Computed values

PBEsol on r2SCAN+rVV10 geometries predicts that a free-standing (101) film of 6 cation layers cut from tetragonal (P42/nmc) Hf0.5Zr0.5O2 (indexed on a 3.6 × 3.6 × 5.2 Å cell, Hf and Zr in alternate planes, bare, doped with 2 Gd for Hf and 1 O vacancy per 45 Å² cell, dopants in the second cation layer) (remark: not checked against measurements) has a solution energy relative to bixbyite Gd2O3 and monoclinic HfO2 of -0.747 eV per Gd and a vacuum-level step change ΔΔE_vac (doped minus undoped, dopant side minus opposite side) of -1.08 eV.

PBEsol on r2SCAN+rVV10 geometries predicts that a free-standing HfO2 slab (parent phase: tetragonal P42/nmc, orientation: (101), cation layers: 6) (bare slab with 2 Gd replacing Hf in the second cation layer and 1 oxygen vacancy per 45 Å² in-plane cell, indices in the 3.6 × 3.6 × 5.2 Å basis) (remark: not checked against measurements; the doped film is only metastable) has a solution energy relative to bixbyite Gd2O3 and monoclinic HfO2 of -0.716 eV per Gd and a vacuum-level step change ΔΔE_vac (doped minus undoped, dopant side minus opposite side) of -1.12 eV.

r2SCAN+rVV10 predicts that a free-standing (-111) film of 6 cation layers cut from monoclinic (P21/c) ZrO2 (bare, doped with 2 Gd for Zr and 1 O vacancy per 44 Å² cell, dopants in the second cation layer) (remark: not checked against measurements) has a solution energy relative to bixbyite Gd2O3 and monoclinic ZrO2 of 0.362 eV per Gd and a vacuum-level step change ΔΔE_vac (doped minus undoped, dopant side minus opposite side) of -0.07 eV.